Formula  Space group  Case  Functional  Remark  Highest phonon wavenumber at q = 0 (without LO–TO splitting) [1/cm]
GaBP₂  R3m, no. 160  (0001)-plane biaxial strain: -3%  r2SCAN meta-GGA  without LO-TO splitting  736
GeSb₂Te₄  -  two-dimensional (2D) nanosheet  MACE-MPA-0 (machine-learned potential)  without LO-TO splitting  182
ScAlO₃  Imma, no. 74  -  rigid-ion Morse (force field)  without LO-TO splitting  854
ordered Hf₀.₅Ti₀.₅S₂  P3̄m1, no. 164  -  DFT-LDA  without LO-TO splitting  366